DFT results

MgSeO3 (magnesium selenite) in Pnma; DFT-r2SCAN; G-modulus: 62 GPa; Young modulus: 152 GPa
ordered Mg1.5Zn0.5Ag3 in P4mm; DFT-r2SCAN; G-modulus: 27 GPa; Young modulus: 72 GPa
Cu2Sb-type MnAlGe in P4/nmm; DFT-r2SCAN; G-modulus: 72 GPa; Young modulus: 177 GPa
C4N3Ti8 in C2/m; DFT-r2SCAN; G-modulus: 181 GPa; Young modulus: 438 GPa
MgZn2BeO4 in Pmn21; DFT-r2SCAN; G-modulus: 61 GPa; Young modulus: 163 GPa
F6NiPd in R-3; r2SCAN+U; G-modulus: 35 GPa; Young modulus: 85 GPa
Tc2N in P63/mmc; DFT-PBEsol; G-modulus: 183 GPa; Young modulus: 473 GPa
Se4SiZn2 in I-4; DFT-r2SCAN; G-modulus: 28 GPa; Young modulus: 70 GPa
AgMgInS3 in Cm; r2SCAN+rVV10; G-modulus: 15 GPa; Young modulus: 42 GPa
antiperovskite CTlY3; DFT-r2SCAN; G-modulus: 71 GPa; Young modulus: 165 GPa
As2OSrTi2 in P4/mmm; DFT-r2SCAN; G-modulus: 27 GPa; Young modulus: 73 GPa
Pb6Se5 in C2/m; r2SCAN+rVV10; G-modulus: 17 GPa; Young modulus: 46 GPa